Simulation summary

boron outdiffusion at the rhodium (111) surface, B areal density 1.8 nm⁻², from the energetically preferred site 2.15–4.3 Å below the surface to that in the top 2.15 Å | rev-vdW-DF2 + harmonic transition-state theory (remark: not checked against measurements) | lg(k/s⁻¹) at 200 °C: -14.4 | lg(k/s⁻¹) at 300 °C: -9.6 | lg(k/s⁻¹) at 400 °C: -6.2
hydroxylated α-cristobalite SiO$_2$(101) (single silanols, 4.9 OH/nm²), Si atom (in SiH2; bonded to 2 H, and to O of the surface) of the adsorbed product of the step O-SiH2(NEt2)* + H → O-SiH2* + HNEt2 (earlier: SiH2(NEt2)2 binds at O-H and loses NEt2 as HNEt2), 0.61 nm⁻² coverage | r2SCAN on r2SCAN+rVV10 geometries (remark: the product may have lower forms) | ground-state q$_{Bader}$(Si): 2.13 e | Bader charge of Si with the core hole (hole charge included): 1.84 e | on-site spin magnetic moment μ$_s$ of Si (ground state, no core hole): 0.27 μB | Si local magnetic moment (spin part, with core hole): 0.34 μB | gain in QTAIM electron population of the adsorbate due to the core hole (exaggerates the charge transfer): 0.38
the gas-phase ligand exchange Ir(EtCp)(chd) + Al(CH3)3 → Ir(CH3)(chd) + Al(EtCp)(CH3)2, chd: 1,3-cyclohexadiene | ωB97M-V//ωB97X-D3(BJ) (remark: not checked against measurements) | enthalpy change of the reaction at 298 K: 187.2 kJ/mol | Gibbs free energy of reaction at 100 °C and 1 bar: 178.8 kJ/mol | Gibbs free energy of reaction at 200 °C and 1 bar: 176.0 kJ/mol | Gibbs free energy of reaction at 300 °C and 1 bar: 173.2 kJ/mol | Gibbs free energy of reaction at 400 °C and 1 bar: 170.3 kJ/mol
gaseous GeCl3(NMe2), name: trichloro(dimethylamino)germane | ωB97M-V without VV10//ωB97X-D3(BJ) | μ$_{tot}$: 2.54 D
cadmium(II) telluride (F$\bar{4}$3m, No. 216), (111) CTB, rotation twin, p = 10×10²⁰ cm⁻³ | HSE06 on r2SCAN geometries (remark: not checked against measurements; the cell has little or no gap) | fault energy per unit area: 5.3 mJ/m²
clean Cu(111), tricarbonyl(trimethylenemethane)ruthenium adsorbed on a full inhibitor layer of methanethiol (bound by MeSH → CH3S* + ½ H2; 6.1 per nm²), less one molecule per cell,, simulation cell cross-section 1.48 nm² | transition-state theory on optB88-vdW//r2SCAN+rVV10 (remark: not checked against measurements; with estimated vibrations) | Arrhenius activation energy of molecular desorption at 250 °C: 0.82 eV | log10(k$_{des}$/s⁻¹) for molecular desorption at 150 °C: 7.8 | log10(k$_{des}$/s⁻¹) for molecular desorption at 250 °C: 9.7 | log10(k$_{des}$/s⁻¹) for molecular desorption at 350 °C: 10.9
gaseous GeCl3(OtBu), name: (tert-butoxy)trichlorogermane | ωB97X-D3(BJ) | shortest Ge–Cl bond length (central atom to ligand): 2.109 Å | longest Ge–Cl distance from the central atom to a ligand: 2.122 Å | Ge–O distance: 1.731 Å | narrowest Cl–Ge–Cl angle: 107 deg | max. bond angle Cl-Ge-Cl: 109 deg | θ$_{min}$(Cl–Ge–O): 106 deg
Ru in place of one Si atom 0.6 Å below the Co/Si-terminated CoSi(100) surface | r2SCAN+rVV10 on rescaled rev-vdW-DF2 geometries (remark: the same calculation in rev-vdW-DF2 missed its lab check on pure metals; the slab may have a lower magnetic state; the clean slab may be magnetic) | ΔE$_{sub}$ (Ru from Ru(s), Si to Si(s)): 2.21 eV